DFT (r2SCAN) predicts that KCsI2 [P4/mmm] has a magnetic moment per atom of 0.00 Bohr magnetons per atom.
r2SCAN with independent particles and G0W0's gap gives WInO4 [C2/m] an ε_∞ (IPA) of 5.46, a maximum theoretical power conversion efficiency (PCE) of a solar absorber layer 500 nm thick of 10.7 % and a linear absorption coefficient at a wavelength of 589 nm of 0.00 per μm.
DFT (r2SCAN) gives Hf2LiN3 [Immm] a B_0 of 200 GPa.
Boltzmann equation in r2SCAN gives PtS [P42/m] a max-to-min anisotropy ratio of the phonon thermal conductivity at 300 K from r²SCAN BTE calculations of 1.09, a lowest principal lattice thermal conductivity at 300 K from the phonon Boltzmann equation with r2SCAN force constants of 30.02 W/(m K), a r2SCAN average phonon linewidth-to-frequency ratio at 300 K of 0.1 % and an average κ_L at 300 K (BTE, r2SCAN) of 31.85 W/(m K).
an independent-particle absorption spectrum (r2SCAN, shifted to HSE06's gap) gives ZnCdSi2As4 [I-4] a calculated absorption onset relative to the band gap of 0.13 eV, an optical birefringence at 589 nm of 0.055 and an optical constant n at 589 nm of 3.81.
DFT (r2SCAN) predicts that GaNi3B [Pm-3m] has a calculated bandgap energy of 0.00 eV.
DFT (PBEsol) predicts that GaLa3O6 [R-3] has a B_0 of 124 GPa.
hybrid DFT (HSE06) predicts that CuSbTe2 [C2/m] has a calculated bandgap energy of 0.50 eV.
r2SCAN's bands fitted to HSE06's (with spin-orbit coupling) gives InCu2LuTe4 [I-4] (temperature: 600, bands: hse06, carriers: holes, doping: 19) a bandgap of the input band structure (HSE06 with SOC) of 1.49 eV.
DFT (r2SCAN) gives a (130)-oriented Cu3Ni5Mn2Gd2 surface [Cmcm] a surface energy σ of 1.80 J/m2.
DFT (r2SCAN) gives Tc3H [R-3c] a density ρ of 11.02 g/cm^3, an energy relative to competing phases of 24 meV atom⁻¹ and a N(E_F) of 0.64 per eV per atom.
r2SCAN+rVV10 predicts that GaInCs2Te4 [C2/c] has a density ρ of 4.86 g/cm^3, an energy relative to competing phases of 4 meV atom⁻¹ and a cohesive energy of 3.06 eV/atom.
Boltzmann equation in PET-MAD, on a structure that the potential relaxed and DFT didn't gives Sn6As7P [C2] (temperature: 300) a lattice thermal conductivity along the a axis at 300 K from the Boltzmann transport equation with a machine learning interatomic potential of 7.42 W/(m K), a κ_lat along the b axis at 300 K from the phonon Boltzmann equation with a machine-learned potential of 8.05 W/(m K) and a c-axis κ_lat at 300 K from Boltzmann transport with a machine-learned force field of 8.57 W/(m K).
DFT (PBEsol) predicts that a (11-20)-oriented IrSb surface [P63/mmc] has a surface energy σ of 1.27 J/m2.
Boltzmann equation in PET-MAD, on a structure that the potential relaxed and DFT didn't predicts that MgLaIO6 [P312] (temperature: 300) has a mean LTC at 300 K (phonon Boltzmann equation, machine-learned force field) of 7.23 W/(m K), a largest principal value of the lattice thermal conductivity tensor at 300 K (machine learning interatomic potential, phonon BTE) of 7.52 W/(m K), a lattice contribution to the thermal conductivity at 300 K, minimized over direction (Boltzmann equation, ML interatomic potential) of 6.63 W/(m K), a ratio of κ_L along the most conductive direction to that along the least conductive at 300 K (Boltzmann transport, ML interatomic potential) of 1.13, an isotropic average of κ_l at 300 K in the absence of isotopic disorder (MLFF-based Boltzmann transport calculation) of 7.25 W/(m K) and an average phonon linewidth-to-frequency ratio at 300 K from the Boltzmann transport equation with a machine-learned interatomic potential of 1.31 %.
r2SCAN+rVV10 gives karrooite (MgTi2O5) [Cmcm] a density ρ of 3.69 g/cm^3, an energy relative to competing phases of 8 meV atom⁻¹ and a cohesive energy of 6.55 eV/atom. In experiments on it, the density is 3.66 g/cm³ (theoretical full density).